Calculated properties

vdW-DF-C09 gives an As substitutional on Si in tetragonal WSi in P4/nmm (1 in 16) a mean density of states in a window of roughly ±0.4 eV centred on EF of 0.296 states/eV per atom.
rev-vdW-DF2 predicts that rhombohedral Zr₂Rh₂₅ in R3̄m (far pair) has a mean density of states in a window of roughly ±0.4 eV centred on EF of 1.309 states/eV per atom.
r2SCAN meta-GGA predicts that a (0001)-oriented rhombohedral Au₆Zn₈Ga surface in R3̄ (10.7 Å film) has a WF of 4.33 eV.
r2SCAN meta-GGA gives a (110)-oriented tetragonal Cr₃Si₄ surface in I4/mmm (8.5 Å film) an average nearest-neighbor distance of 2.400 Å, a film thickness (nucleus to nucleus) of 6.662 Å and a shortest interatomic distance d_min of 2.357 Å.